## tetragonal Sc2RuAu [P4/mmm], (100) face, terminated by half a plane of RuAu, with 2 Sc beneath
r²SCAN results
surface energy per unit area: 1.8 J m⁻²

## Cu3As0.75Sb0.25Se4 [I-42m], substitutionally disordered alloy
r²SCAN results
average nearest-neighbor distance d(As–Se): 2.46 Å
average nearest-neighbor distance d(Sb–Se): 2.59 Å